DFT results

When *CHC + *O → *C2 + *OH on Ir(111) is calculated with rev-vdW-DF2 (remark: this method missed its lab check), the activation barrier from reactants adsorbed at infinite separation is 1.63 eV. When H trapped at a vacancy of C in Mo₂C (molybdenum hemicarbide) [Pbcn, orthorhombic] (H next to 6 Mo) is calculated with r²SCAN, the net Bader charge of hydrogen is -0.51 e and the V_Bader(H) is 3.7 Å3. When a Ga interstitial in InGaZnO₄ (indium gallium zinc oxide) [P2/m, monoclinic] (Ga and Zn ordered in rows, charge +2, spin 1/2, about Cs symmetry, nucleus: In with 4 O at 2.07 to 2.12 Å, 2 Ga at 2.47 to 2.92 Å and 2 Zn at 2.89 Å, part of the defect and with the most spin) is calculated with PBEsol on HSE06 geometries (remark: this charge is never the stable one; the isotropic part lacks core polarization), the indium-115 isotropic HFC constant is 2608 MHz and the axial component of the ¹¹⁵In hyperfine tensor, (A∥ − a_iso)/2 is 44.9 MHz. When an isolated pair of neutral Na and Ba atoms (lowest electronic state found) is calculated with scalar-relativistic r2SCAN, the energy separation of the two lowest-lying electronic configurations found at an internuclear distance of 0.2 Å is 0.20 eV, the energy separation of the two lowest-lying electronic configurations found at an internuclear distance of 0.25 Å is 0.32 eV, the energy separation of the two lowest-lying electronic configurations found at an internuclear distance of 0.3 Å is 0.29 eV, the energy separation of the two lowest-lying electronic configurations found at an internuclear distance of 0.35 Å is 0.06 eV, the energy separation of the two lowest-lying electronic configurations found at an internuclear distance of 0.4 Å is 0.12 eV and the energy separation of the two lowest-lying electronic configurations found at an internuclear distance of 0.45 Å is 0.21 eV. We ran transition-state theory on optB88-vdW//r2SCAN+rVV10 on tetrakis(dimethylamido)hafnium adsorbed on a full inhibitor layer of trichloro(propyl)silane (bound by Si(nPr)Cl3 → SiC3H7Cl* + 2 Cl*; 1.3 per nm²), less one molecule per cell, on bare Ru(0001) surface (1.57 nm² cell, gas at 10 Pa) (remark: not checked against measurements; the inhibitors move aside, over an unknown barrier; with estimated vibrations) and found that its log10(equilibrium coverage) of the molecularly adsorbed species at 250 °C, as a fraction of sites and with reactions neglected is 0.0. When MoF6 adsorbed on fluorinated α-Al2O3(0001), with 15.3 bridging F per nm² (coverage 0.73 per nm², intact) is calculated with r2SCAN+rVV10, the adsorption-induced deformation energy of the surface is 0.00 eV, the distortion energy of the adsorbate, E_dist,ads is 0.00 eV, the interaction energy between the deformed adsorbate and the deformed surface is -0.28 eV and the adsorption energy contribution from nonlocal vdW correlation is -0.21 eV. When a Si dangling bond (backed by two Si and one Ge, a model of the Pb1 centre) near the interface of SiO₂ on Si₀.₇₅Ge₀.₂₅(001) with the in-plane lattice parameter of the Si₀.₇₅Ge₀.₂₅ fixed to that of Si (1.0 Å into the Si0.75Ge0.25 from interface 1, total charge 0, reaction: Si-H + H′2 → Si-H′ + HH′) is calculated with r²SCAN (remark: one path at one site in one model; the same calculation in HSE06 missed its lab check), the energy of the reaction's starting structure, taking the isolated uncharged passivated site plus H₂ in vacuum as zero is 0.11 eV, the transition-state energy E_TS referenced to the isolated neutral passivated dangling bond and H₂(g) is 2.64 eV and the ΔE of the final state (reference: passivated site alone at q = 0 and free H₂) is -0.03 eV. When the intermediate in the aqueous oxidation of the Si-Ge bond of SiH2F-GeH3 (a cluster model of SiGe) by HO2⁻ (3 further explicit waters, etchant at 1 mol/L, multistep oxidation; at this point: adduct) is calculated with B3LYP-D4/C-PCM, the distance between the central Si and the leaving Ge is 2.415 Å, the length of the new Si-O bond is 1.843 Å and the angle of the new bond relative to the bond to the leaving group is 86 deg.